Simulation summary

At the r2SCAN + T-matrix and Boltzmann transport level, a Fe-for-Al substitution in corundum (alumina) (defect conc. 1E20/cm3, q = +2, 3 unpaired e⁻, excl. free-carrier scattering) (remark: this method missed its lab check on dopants that give free carriers; leaves out scattering by the defect's spin or reorientation) shows an average defect scattering rate of 2 THz phonons from mass contrast alone of 0.089 ns⁻¹, an average defect scattering rate of 3 THz phonons from mass contrast alone of 0.55 ns⁻¹, an average defect scattering rate of 4 THz phonons from mass contrast alone of 2.4 ns⁻¹, an average defect scattering rate of 6 THz phonons from mass contrast alone of 39 ns⁻¹, an average defect scattering rate of 8 THz phonons from mass contrast alone of 73 ns⁻¹ and an average defect scattering rate of 12 THz phonons from mass contrast alone of 34 ns⁻¹.